First-principles data

compound; case; method; remark; Ti 2p3/2 binding energy (referenced to the vacuum level of the adsorbate-free surface, calibrated to one measured line) [eV]
clean rutile TiO2(110) surface; "surface Ti atom (bonded to 4 O, and to 2 F of the adsorbate; 1.2 Å below the adsorbate-free surface's top heavy atom; Ti-O 1.78 to 2.08 Å, Ti-adsorbate F 1.98 to 2.06 Å) beside reacted MoF6 (split into F4MoO (with O from the slab, on O and Ti) and 2 × F (on Ti)), areal coverage of 0.87 per square nanometer"; r²SCAN ΔSCF on r²SCAN+rVV10 geometries; "its lab check passed, but had no case like this; its calibration, in a metal, may not carry over; other products may be lower; less sure for a transition metal in a compound"; 463.72